Ca6CuPtAu in P312 by DFT-PBEsol => E_f -0.37 eV per atom
TiTaMoCo in #216 by SevenNet-0 (machine-learned potential) => lowest Γ-point phonon frequency excluding acoustic modes (imaginary reported as negative) 75.92 cm-1
half-Heusler NbIrGe, neutral germanium vacancy, vs. pure elements, 48 atoms/cell by hybrid DFT (HSE06) (remark: doubtful: it includes the strain energy of another functional's geometry) => formation enthalpy 5.65 eV
W3RuIr2(101) slab in #123, 8.0 Å thick by HSE12s => work function 4.63 eV
Ca4In3(10-10) slab in #148, 8.3 Å thick by DFT-PBEsol => work function 3.21 eV
scheelite-type GdVO4 by HSE12s => magnetization M 1.17 μ_B/atom
Fe7Rh in #166, neutral iron vacancy (next to 11 Fe and 3 Rh), supercell size: 32 atoms, chemical potential limit: Fe-rich by DFT (r2SCAN) => formation enthalpy 1.99 eV
EuCd2Sb2(0001) slab in #164, 22.3 Å thick by DFT (r2SCAN) => spin polarisation near the Fermi level 96.48 %, maximum atom-resolved spin moment 6.576 μB
ScTlGeCl6 in P312 by DFT-PBEsol => lowest Γ-point phonon frequency excluding acoustic modes (imaginary reported as negative) 23.06 cm-1
ScNi in Pm-3m, (110) surface, 17.7 Å film by DFT-PBEsol => work function 3.59 eV
SrZnOTe in #186, neutral strontium vacancy, vs. pure elements, 32 atoms/cell by DFT (r2SCAN) => formation enthalpy 7.41 eV
KNaLaNbO5 in #129 by r2SCAN+rVV10 => E_f -2.97 eV per atom